Pd2 Zr1 in Immm, No. 71
functional: r2SCAN+rVV10, from the optical spectrum
Drude plasma frequency: 4.57 eV